First-principles data

| compound | space group | system | theory | remark | result |
|---|---|---|---|---|---|
| nevskite (BiSe) | P-3m1, no. 164 | +3% shear strain between [11-20] and [0001] | r2SCAN+D3(BJ) | - | calculated VBM–CBM gap 0.00 eV |
| monoclinic Cu2SiSe3 | Cc, no. 9 | +1.5% biaxial strain in the (010) plane | DFT (r2SCAN) | - | average volume per atom 21.1 Å³ per atom |
| tetragonal Ni4BPb | P4/mmm, no. 123 | - | hybrid DFT (HSE06) | - | calculated VBM–CBM gap 0.00 eV |
| tetragonal HfTa2Ge2 | P4/mbm, no. 127 | +2% uniaxial strain along [110], other dimensions held | DFT-PBEsol | - | density of states N(E) averaged over approximately EF ± 0.2 eV 0.291 states/eV per atom; ΔE vs. the undeformed cell 6.401 meV atom⁻¹; longitudinal stress in uniaxial tension (+) or compression (−) 5.851 GPa |
| orthorhombic TaNbAl6 | Cmmm, no. 65 | - | DFT-PBEsol | - | average volume per atom 15.6 Å³ per atom |
| monoclinic Rb2ScSbSe4 | P2/m, no. 10 | - | DFT (r2SCAN) | - | formation energy per atom -1.32 eV per atom |
| Ti4MnAu3 | P4/mmm | - | MACE-MPA-0 (machine-learned potential) | - | bulk modulus 127 GPa |
| ScTi3Bi2P2 | P-3m1 | P3m1 order with 2% unlike pairs | r2SCAN+SOC | doubtful: a label or description may not fit the structure that was computed | density of states N(E) averaged over approximately EF ± 0.4 eV 0.569 states/eV per atom; total energy with respect to the P3m1 configuration with 24% unlike-atom pairs -9.984 meV atom⁻¹ |